Calculated properties

- gas-phase dissociative electron attachment e⁻ + GeH3(tBu) → GeH3⁻ + tBu: ωB97M-V//ωB97X-D3(BJ) (remark: not checked against measurements) thermochemical threshold energy at 0 K 1.30 eV
- the gas-phase dissociative ionization e⁻ + WCl5(OH) → WCl5⁺ + OH + 2 e⁻: B2GP-PLYP-D3(BJ)//ωB97X-D3(BJ) (remark: not checked against measurements) thermochemical threshold energy at 0 K 11.43 eV
- gas-phase DEA channel BH3(AsH3) + e⁻ → BH2(AsH3)⁻ (rearranged) + H: PBE0-D3(BJ)//ωB97X-D3(BJ) (remark: not checked against measurements) thermochemical threshold energy at 0 K 0.54 eV
- gas-phase dissociative electron attachment e⁻ + tmeda → CH3NCH2CH2N(CH3)2 + CH3⁻, parent molecule: tetramethylethylenediamine: ωB97M-V//ωB97X-D3(BJ) (remark: not checked against measurements) thermochemical threshold energy at 0 K 3.20 eV
- dissociative electron ionisation of an isolated TaF3Cl2 molecule giving neutral TaF2Cl2, F⁺ and 2 outgoing electrons: PBE0-D3(BJ)//ωB97X-D3(BJ) (remark: not checked against measurements) thermochemical threshold energy at 0 K 23.02 eV
- neutral loss of NCO on electron ionization of gaseous SiCl3(NCO) (products: SiCl3⁺ + NCO + 2 e⁻): CCSD(T)//ωB97X-D3(BJ) (remark: not checked against measurements) thermochemical threshold energy at 0 K 12.96 eV
- the gas-phase dissociative electron attachment e⁻ + SnH(vinyl) → Sn(vinyl) + H⁻: CCSD(T)//ωB97X-D3(BJ) (remark: not checked against measurements) thermochemical threshold energy at 0 K 1.90 eV
- gas-phase dissociative ionization e⁻ + SiF3(dmp) → SiF3 + dmp⁺ (rearranged) + 2 e⁻, dmp: 3-dimethylaminopropyl: B2GP-PLYP-D3(BJ)//ωB97X-D3(BJ) (remark: not checked against measurements) thermochemical threshold energy at 0 K 9.22 eV